Computed values

Compound; Case; Theory; Remark; Result
α-cristobalite SiO₂(101) slab terminated by 2.4 Me3SiO and 2.4 OH groups per nm² of surface; "O atom (in C5H5F3O2; bonded to H and C; donating an H bond to O) of reacted trifluoroacetylacetone (enol) (turned into C6H8F3O2 (with CH3 from the slab, on Si)), adsorption density 0.61 nm⁻²"; HSE06 ΔSCF on r2SCAN+rVV10 geometries; "its lab check passed, but had no case like this; one of several forms of this termination; other products may be lower"; "core-level O 1s binding energy (from the vacuum level of the adsorbate-free surface, calibrated to one measured line) 538.12 eV; core-level O 1s binding-energy shift (relative to the substrate's own line) 0.89 eV"
bare monoclinic HfO2(001); "surface O atom (bonded to 2 Hf, and to C of the adsorbate; level with the adsorbate-free surface's top heavy atom) beside intact adsorbed hexafluorobutadiene, coverage 0.95 per nm²"; HSE06 ΔSCF on r2SCAN+rVV10 geometries; "its lab check passed, but had no case like this; the surface is metastable, as it has a lower form; at best metastable, as a reacted form is lower; a bond of the surface opens"; "core-level O 1s binding energy (from the vacuum level of the adsorbate-free surface, calibrated to one measured line) 538.29 eV; core-level O 1s binding-energy shift (relative to the substrate's own line) 2.24 eV"
a-Al₂O₃ (7.2 OH/nm²); "surface O atom (bonded to H and 2 Al, and to W of the adsorbate; donating an H bond to O; 1.3 Å below the adsorbate-free surface's top heavy atom) beside intact adsorbed W(NtBu)2(NMe2)2, adsorption density 0.45 nm⁻²"; PBEsol ΔSCF on r2SCAN+rVV10 geometries; "its lab check passed, but had no case like this; one small patch, and a learned potential made the glass; the surface is metastable, as it has a lower form; at best metastable, as a reacted form is lower"; "core-level O 1s binding energy (from the vacuum level of the adsorbate-free surface, calibrated to one measured line) 537.14 eV; core-level O 1s binding-energy shift (relative to the substrate's own line) 1.10 eV"
hydroxylated wurtzite ZnO(10-10) with 3.0 on-top OH, 3.0 μ-OH and 3.0 H₂O per square nanometre; "surface O atom (bonded to H and Zn, and to Al of the adsorbate; donating an H bond to O; level with the adsorbate-free surface's top heavy atom) beside the adsorbed product of the step O-H* + AlMe2(OiPr) → O-AlMe(OiPr)* + CH4, adsorption density 0.75 nm⁻²"; r2SCAN ΔSCF on r2SCAN+rVV10 geometries; "its lab check passed, but had no case like this; the product may have lower forms"; "core-level O 1s binding energy (from the vacuum level of the adsorbate-free surface, calibrated to one measured line) 536.25 eV; core-level O 1s binding-energy shift (relative to the substrate's own line) 1.30 eV; initial-state part of the O 1s shift (relative to the substrate's own line) -0.01 eV; final-state (screening) part of the O 1s shift (relative to the substrate's own line) 1.31 eV"